crystal, symmetry, system, theory, remark, result
ferroelectric lithium metatantalate, R3c, Pd atom occupying a Ta lattice site, HSE06 hybrid DFT, less sure for a partly filled d or f shell; an unsure finite-size correction; a charge may not be stable; the host's gap is unsure, transition level above valence band (-4/-5) 4.88 eV; transition level below conduction band (-4/-5) 0.55 eV
4H-carborundum, P6_3mc, "pair made of a Ga atom occupying a Si lattice site and a native C interstitial, ground-state structure at each charge state q", DD-r2SCAN, its two charges lie on unlike sites or axes; not checked against measurements, transition level above valence band (+1/0) 1.66 eV; pressure coefficient of the transition level's height above the valence band (+1/0) 0 meV/GPa; pressure coefficient of the transition level's depth below the conduction band (+1/0) 3 meV/GPa
polar orthorhombic hafnium(IV) oxide, Pca2_1, "pair made of a Si atom occupying a Hf lattice site and a Ta atom occupying a Hf lattice site, ground-state structure at each charge state q", DD-r2SCAN, its two charges lie on unlike sites or axes; not checked against measurements, transition level above valence band (-1/-2) 5.55 eV; pressure coefficient of the transition level's height above the valence band (-1/-2) 23 meV/GPa; pressure coefficient of the transition level's depth below the conduction band (-1/-2) -12 meV/GPa
tellurantimony (diantimony tritelluride), -, "Sn atom occupying a Te lattice site, Wyckoff 6c, CN = 3 (Sb), d_avg = 3.00 Å", HSE06 hybrid DFT, "an unsure finite-size correction; a lower state may be missing; spin-orbit coupling matters here, and is left out; may be too deep; a charge may not be stable; this method missed its lab check", transition level above valence band (0/-1) 0.00 eV; transition level below conduction band (0/-1) 0.47 eV; transition level above valence band (-1/-2) 0.06 eV
alpha-quartz SiO2, P3221, "interstitial F, net spin 0 μB at charge +1 and 1 μB at charge 0, in a metastable form at charge 0", r2SCAN meta-GGA, the same atoms are lower as another defect; this method missed its lab check, transition level above valence band (+1/0) 0.09 eV; transition level below conduction band (+1/0) 6.52 eV
Ga3AlP4, P-43m, "interstitial Ta, alloy with ordered site occupancies", G₀W₀@r2SCAN + r2SCAN relaxation energies, "a lower state may be missing; spin-orbit coupling matters here, and is left out; less sure for a partly filled d or f shell; not converged with the cell's size; not checked against measurements", transition level above valence band (0/-1) 2.13 eV
beta-Si3N4, P63/m, "B on Si's site next to Ti on Si's site, in its lowest form at each charge", DD-r2SCAN, the pair may not be bound; not checked against measurements, transition level above valence band (-1/-2) 4.57 eV; pressure coefficient of the transition level's height above the valence band (-1/-2) 20 meV/GPa; pressure coefficient of the transition level's depth below the conduction band (-1/-2) -6 meV/GPa
beta-gallium sesquioxide, -, "K atom occupying a Ga lattice site, Ga site type: 6 × O at mean 2.00 Å, spin polarization 1 μB at q = +1 and 0 μB at q = 0", DD-r2SCAN, the same atoms are lower as another defect, transition level above valence band (+1/0) 1.86 eV; transition level below conduction band (+1/0) 3.68 eV
zinc-blende gallium monoarsenide, F-43m, "interstitial Fe, μ_tot(q = +2) = 4 μB, μ_tot(q = +1) = 3 μB, q = +2 in a metastable atomic configuration", HSE06 hybrid DFT, -, transition level above valence band (+2/+1) 0.01 eV; transition level below conduction band (+2/+1) 1.34 eV
luzonite Ga3AlAs4, P-43m, "Mo atom occupying a Ga lattice site, alloy with ordered site occupancies", G₀W₀@r2SCAN + r2SCAN relaxation energies, less sure for a partly filled d or f shell; not converged with the cell's size; not checked against measurements, transition level above valence band (0/-1) 1.54 eV
cubic scandium sesquioxide, Ia-3, "Fe atom occupying a Sc lattice site, substitutional site 8a, coordination number 6 with O ligands, mean bond length at the site 2.12 Å", HSE06 hybrid DFT, less sure for a partly filled d or f shell; a charge may not be stable; the carriers may be the host's own; the host's gap may be too narrow; this method missed its lab check, transition level above valence band (+3/+2) 0.17 eV; transition level below conduction band (+3/+2) 5.54 eV
zinc-blende CdTe, F-43m, Si on Cd's site, DD-RSH-CAM, "spin-orbit coupling matters here, and is left out; a charge may not be stable", transition level above valence band (+2/+1) 1.19 eV; transition level below conduction band (+2/+1) 0.78 eV; transition level above valence band (+1/0) 1.33 eV; transition level below conduction band (+1/0) 0.64 eV
rutile TiO2, P42/mnm, "Zn on Ti's site, net spin 1 μB at charge -1 and 0 μB at charge -2", HSE06 hybrid DFT, one charge is never the lowest (negative U); depends on the cell's size; the host itself traps this carrier about as well, transition level above valence band (-1/-2) 0.32 eV; transition level below conduction band (-1/-2) 3.10 eV
ζ-diniobium pentoxide, -, Ir atom occupying a Nb lattice site, r2SCAN with HSE06 band edges, "spin-orbit coupling matters here, and is left out; less sure for a partly filled d or f shell; the host's gap is unsure", transition level above valence band (+4/+3) 0.72 eV; transition level below conduction band (+4/+3) 3.34 eV; transition level above valence band (+1/0) 1.93 eV; transition level below conduction band (+1/0) 2.13 eV
alpha-aluminum(III) oxide, -, "pair made of an Y atom occupying an Al lattice site and a native O interstitial, ground-state structure at each charge state q", DD-r2SCAN, not checked against measurements, transition level above valence band (+2/+1) 1.25 eV; pressure coefficient of the transition level's height above the valence band (+2/+1) -17 meV/GPa; pressure coefficient of the transition level's depth below the conduction band (+2/+1) 68 meV/GPa
Co_Zr point defect in suspended monolayer 1T-ZrSe2, -, -, rev-vdW-DF2, depends on the cell's size; a carrier spreads over the cell; such values missed their lab check, transition level above valence band (0/-1) 0.16 eV; transition level below conduction band (0/-1) 0.30 eV; transition level relative to the vacuum level (0/-1) -5.61 eV
Ga substituting for Sn next to a S vacancy in free-standing monolayer 1T-SnS2, -, -, rev-vdW-DF2, such values missed their lab check, transition level above valence band (0/-1) 1.44 eV; transition level below conduction band (0/-1) 0.04 eV; transition level relative to the vacuum level (0/-1) -5.50 eV
diamond cubic elemental silicon, -, "pair made of a Sn substitutional and interstitial Ni, net magnetization 1 μB (q = +1), 0 μB (q = 0)", r2SCAN meta-GGA, the pair isn't bound at some charges; one charge would lose its carrier to a band; depends on the cell's size; this method missed its lab check, transition level above valence band (+1/0) -0.06 eV; transition level below conduction band (+1/0) 0.83 eV
Zn4SeS3, P-43m, "Ce atom occupying a Zn lattice site, alloy with ordered site occupancies", r2SCAN with HSE06 band edges, less sure for a partly filled d or f shell; a charge may not be stable; the host's gap may be too narrow; not checked against measurements, transition level above valence band (+2/+1) 0.11 eV; transition level below conduction band (+2/+1) 2.92 eV
Bi3SbTe6, R-3m, "B on Te's site, an ordered alloy, on the 3a site with 6 Bi neighbours at a mean 3.26 Å", HSE06 hybrid DFT, "spin-orbit coupling matters here, and is left out; this method missed its lab check", transition level above valence band (+1/-3) 0.41 eV; transition level below conduction band (+1/-3) 0.31 eV
monoclinic diarsenic triselenide, -, "Pd atom occupying an As lattice site, 4e Wyckoff site, 3 Se neighbours, mean distance 2.42 Å", HSE06 hybrid DFT, less sure for a partly filled d or f shell, transition level above valence band (+1/0) 0.43 eV; transition level below conduction band (+1/0) 1.60 eV; transition level above valence band (0/-1) 1.02 eV; transition level below conduction band (0/-1) 1.02 eV
MgZnO2, Pmc2_1, "C atom occupying an O lattice site, ordered alloy, substitution at a 2a site surrounded by 2 magnesium and 2 zinc atoms, on average 1.98 Å away", DD-RSH-CAM, the host's gap may be too wide, transition level above valence band (+2/0) 3.59 eV; transition level below conduction band (+2/0) 2.15 eV; transition level above valence band (0/-1) 4.67 eV; transition level below conduction band (0/-1) 1.06 eV
antiferrodistortive strontium titanium trioxide, -, "vacant Ti site, μ_tot(q = 0) = 0 μB, μ_tot(q = -1) = 1 μB, q = 0 in a metastable atomic configuration", HISS, a lower electronic state was found; one charge is never the lowest (negative U); depends on the cell's size; the host itself traps this carrier about as well; may include a distortion of the host itself; this method missed its lab check, transition level above valence band (0/-1) 0.27 eV; transition level below conduction band (0/-1) 3.79 eV
yttrium aluminum garnet (Y3Al5O12), -, Pd atom occupying an Y lattice site, HSE06 hybrid DFT, less sure for a partly filled d or f shell; the host's gap may be too narrow, transition level above valence band (+1/0) 1.28 eV; transition level below conduction band (+1/0) 5.00 eV; transition level above valence band (0/-1) 2.34 eV; transition level below conduction band (0/-1) 3.95 eV; transition level above valence band (-1/-2) 4.04 eV; transition level below conduction band (-1/-2) 2.24 eV